Relaxed structures from a DFT study of the reaction RhCl(CO)2* → Rh(CO)2* + Cl* on Al/Rh-terminated RhAl(110) precovered with 5.9 Cl per nm²

They can include metastable forms and reference structures, such as a clean host or a free molecule. Learned potentials proposed many of the starting structures, and made any amorphous part.

A slab (Al32Cl6Rh32), relaxed in rev-vdW-DF2 with the first 32 atoms held:
70
Lattice="10.3569 0 0 -3.4523 9.7646 0 0 0 25" pbc="T T F"
Rh 0.863 1.221 6
Al 3.452 1.221 6
Rh 6.042 1.221 6
Al 8.631 1.221 6
Al 0 3.662 6
Rh 2.589 3.662 6
Al 5.178 3.662 6
Rh 7.768 3.662 6
Rh -0.863 6.103 6
Al 1.726 6.103 6
Rh 4.315 6.103 6
Al 6.905 6.103 6
Al -1.726 8.544 6
Rh 0.863 8.544 6
Al 3.452 8.544 6
Rh 6.042 8.544 6
Al 0 0 8.114
Rh 2.589 0 8.114
Al 5.178 0 8.114
Rh 7.768 0 8.114
Rh -0.863 2.441 8.114
Al 1.726 2.441 8.114
Rh 4.315 2.441 8.114
Al 6.905 2.441 8.114
Al -1.726 4.882 8.114
Rh 0.863 4.882 8.114
Al 3.452 4.882 8.114
Rh 6.042 4.882 8.114
Rh -2.589 7.324 8.114
Al 0 7.324 8.114
Rh 2.589 7.324 8.114
Al 5.179 7.324 8.114
Rh 0.863 1.221 10.187
Al 3.462 1.232 10.236
Rh 6.041 1.221 10.204
Al 8.621 1.21 10.236
Al 0.007 3.646 10.246
Rh 7.784 3.647 10.229
Rh 2.593 3.669 10.199
Al 5.186 3.68 10.234
Rh -0.863 6.103 10.204
Al 1.718 6.103 10.201
Rh 4.316 6.103 10.198
Al 6.913 6.103 10.201
Al 3.445 8.527 10.235
Rh 6.038 8.537 10.199
Al -1.733 8.56 10.246
Rh 0.846 8.559 10.229
Rh 4.399 2.455 12.226
Rh 0.924 4.874 12.217
Rh 6.065 4.953 12.202
Rh 2.565 7.254 12.202
Rh 7.707 7.332 12.216
Rh 4.231 9.752 12.227
Rh 2.547 0.118 12.282
Rh -0.821 2.324 12.282
Al 1.708 2.491 12.378
Al -1.636 4.828 12.36
Al -0.09 7.378 12.36
Al -3.435 9.714 12.379
Al 6.896 2.444 12.477
Al 3.486 4.882 12.478
Al 5.144 7.325 12.478
Al 1.735 9.763 12.478
Cl 7.728 5.749 14.244
Cl 0.899 6.456 14.244
Cl 3.92 0.001 14.407
Cl 8.161 2.441 14.407
Cl 3.829 3.711 14.429
Cl 4.81 8.501 14.43
